Calculated properties

## p(2×2) buckled-dimer reconstruction of clean Si(100), band of the Si-N stretch of N bonded to two C and Si (mixed with the motion of the slab's own bonds; symmetric N-C stretch of CH3 bonded to N; one mode per cell) at the reacting site after the step SiMe3(NMe2) → SiMe3* + NMe2*, 1.2 nm² cell
PBEsol results
remark: not checked against measurements; the product may have lower forms
infrared intensity (per cell, field normal to the surface): 3.1 km/mol

## N_O defect in a-In-Ga-Zn-O with a cation ratio of In:Ga:Zn = 2:1:2, charge -1, as a nitride ion, with N bonded to Ga at 1.90 Å, Zn at 1.92 Å, Zn at 1.97 Å, Zn at 1.97 Å
r²SCAN results
remark: a learned potential made the glass
highest harmonic wavenumber of the defect's atoms, with the host held: 680 cm-1
Bader charge of that N: -1.51 e

## RuB2-type B2Os, r2SCAN structure, axes a < c < b
HSE06 + Boltzmann transport with a constant mean free path results
remark: not checked against measurements
transverse orbital magnetoresistance Δρ/ρ (averaged over three axes, with field times mean free path at 100 T nm): 0.48 %
transverse orbital magnetoresistance Δρ/ρ (averaged over three axes, with field times mean free path at 1000 T nm): 21 %
longitudinal orbital magnetoresistance Δρ/ρ (averaged over three axes, with field times mean free path at 100 T nm): 0.12 %
longitudinal orbital magnetoresistance Δρ/ρ (averaged over three axes, with field times mean free path at 1000 T nm): 4.3 %

## Si0.5Ge0.5(100)-(2×1), with one H on each dimer atom, reaction Si-H* + aniline → Si-NHPh* + H2, 1.22 nm² cell
HSE06-D3(BJ)//r2SCAN+rVV10 results
remark: not checked against measurements; one random arrangement of the alloy
reaction energy (from the separated reactants to the adsorbed products): -0.55 eV
reaction energy (from the separated reactants to the separated products): -0.46 eV
desorption energy of the gaseous product: 0.08 eV

## gaseous ZrH2Cl, name: chlorodihydridozirconium
B2GP-PLYP-D3(BJ)//ωB97X-D3(BJ) results
remark: not checked against measurements; a ground state's spin is unsure
anion vertical detachment energy: 1.14 eV

## (0001)-oriented wurtzite AlN between short-circuited silicon-terminated NiSi2(001) electrodes, 8 cation planes thick, fluorite-type NiSi2 strained to fit the film, abrupt single-domain model
r2SCAN+rVV10 results
remark: this method missed its lab check; an electrode reconstructed; includes any change in the interface's bonding
change in the electron barrier on polarization switching (pointing away from the electrode minus toward it): -0.75 eV
change in the electron barrier on polarization switching (pointing away from the electrode minus toward it, scaled to a thick film): -0.73 eV
effective screening length: -0.024 Å

## bare Ru(0001) surface, C atom (in C2H6Al; bonded to 3 H and Al) of the adsorbed product of the step AlMe3 → AlMe2* + Me*, coverage 0.99 per nm²
RPBE ΔSCF on r2SCAN+rVV10 geometries results
remark: its lab check passed, but had no case like this; the product may have lower forms
core-level C 1s binding energy (from the Fermi level, calibrated to one measured line): 283.47 eV

## amorphous Ga-Zn-O with Ga:Zn = 2:1, O atom (bonded to 2 Ga and 1 Zn; 2.76 Å from the defect) (the higher in coupling of 2 such) at an O vacancy (charge 0; the missing O was bonded to 2 Ga and 2 Zn; nearest metals Ga at 1.4 Å, Ga at 1.6 Å, Zn at 2.1 Å, Zn at 2.6 Å and Ga at 3.4 Å)
HSE06 on r2SCAN geometries results
remark: such values missed their lab check; a learned potential made the glass
quadrupole coupling C_Q of ¹⁷O: 6.47 MHz

## bare Rh(111), C atom (in C4H9S; bonded to 2 H and 2 C; one of 2 alike) of reacted BuSH (split into C4H9S (on Rh) and H (on Rh)), coverage 1.01 per nm²
RPBE ΔSCF on r2SCAN+rVV10 geometries results
remark: not checked against measurements; other products may be lower
core-level C 1s binding-energy shift (relative to C bonded to 2 H and 2 C in gaseous BuSH, 1.52 and 1.53 Å from its heavy neighbours, after adding the adsorbate-free surface's work function): -1.26 eV

## AlN, vanadium diffusing interstitially, path: the lowest for long-range travel within one plane, charge +2
PBEsol results
remark: depends on the cell's size; a rival form or path lies close; not checked against measurements
migration volume (positive if pressure raises the barrier): 5.3 Å³

## gaseous SnH2I2, name: dihydridodiiodotin
ωB97X-D3(BJ) results
zero-point energy: 0.421 eV
lowest harmonic wavenumber: 61 cm-1
highest harmonic wavenumber: 2017 cm-1

## pristine Cu(111), one impact of a neutral 25 eV Cl atom, incident along the normal, on a line that passes 0.71 Å from Cu at the top and 1.90 Å from Cu at the top, slab at 0 K, at the moment of the greatest force on the projectile
r2SCAN+rVV10 on r2SCAN geometries results
remark: not checked against measurements; one trajectory, not a mean
potential energy (relative to the slab at rest and the projectile far away): 10.65 eV